Os (space group P63/mmc), +2.25% biaxial strain in the (0001) plane / PBEsol / ε_⊥ (normal to the (0001) plane): -1.282 %